First-principles data

Task: estimate the PET-MAD, harmonic (on a structure that the potential relaxed and DFT didn't) result for BaRb2Te2 (space group #164) (element: Ba).
Answer: frequency of the softest zone-centre optic mode with a machine-learning interatomic potential (negative when imaginary) 51 cm^-1, MLIP highest zone-center phonon frequency without the non-analytical correction 103 cm^-1, lowest cell-doubling zone-boundary phonon frequency (MLIP, imaginary modes shown as negative) 23 cm^-1, largest imaginary phonon frequency from a machine-learning potential (given as negative, 0 if none) 0 cm^-1, highest phonon wavenumber calculated with a machine-learning force field 125 cm^-1 and average vibrational frequency calculated with a machine-learned force field 73 cm^-1

Task: estimate the DFT-PBEsol result for Li9B3Sb2 (space group #71).
Answer: density 2.63 g/cm³ and DOS(EF) 0.09 per eV per atom